{"compound": "cyclo[CCHCHCHCH] on Si-terminated tetragonal MoSi2(112)", "method": "rev-vdW-DF2", "shortest C–Si bond length between adsorbate and surface [Å]": 1.87, "shortest C–Mo bond length between adsorbate and surface [Å]": 2.56, "longest C-C bond length in the adsorbate [Å]": 1.49, "d(C–H) in the adsorbate [Å]": 1.09}
{"compound": "CHC adsorbed on Si-terminated C49-TiSi2(021) (axes a < c < b)", "method": "rev-vdW-DF2", "shortest C–Si bond length between adsorbate and surface [Å]": 1.88, "shortest C–Ti bond length between adsorbate and surface [Å]": 2.22, "intramolecular C–C bond length of the adsorbed species [Å]": 1.40, "d(C–H) in the adsorbate [Å]": 1.10}
{"compound": "CHCHCHC(C)C adsorbed on NiSi(111) exposing both Ni and Si atoms", "method": "rev-vdW-DF2", "shortest C–Si bond length between adsorbate and surface [Å]": 1.83, "shortest C–Ni bond length between adsorbate and surface [Å]": 1.88, "longest C-C bond length in the adsorbate [Å]": 1.50, "d(C–H) in the adsorbate [Å]": 1.10}
{"compound": "COH adsorbed on Si-terminated NiSi2(111)", "method": "rev-vdW-DF2", "shortest C–Si bond length between adsorbate and surface [Å]": 1.93, "shortest C–Ni bond length between adsorbate and surface [Å]": 2.18, "d(C–O) in the adsorbate [Å]": 1.37, "d(O–H) in the adsorbate [Å]": 0.98}
{"compound": "cyclo[CCHCHCHCH] adsorbed on Si-terminated CoSi2(111) precovered with 2.0 Co(Cp) per nm²", "system": "1.49 nm² cell", "method": "rev-vdW-DF2", "shortest C–Si bond length between adsorbate and surface [Å]": 1.89, "shortest C–Co bond length between adsorbate and surface [Å]": 2.16, "longest C-C bond length in the adsorbate [Å]": 1.49, "d(C–H) in the adsorbate [Å]": 1.09}